Computed values

We ran r²SCAN+U on MgNi4O8 (space group R-3m) and found that its bulk modulus K is 118 GPa.